PbSnSTe [P4/mmm] by PET-MAD-S 1.6 (machine-learned potential) → bulk modulus K 46 GPa
C8H6N2O2Te4 [P-1] by HSE06+D3(BJ) → V/N 13.9 Å^3/atom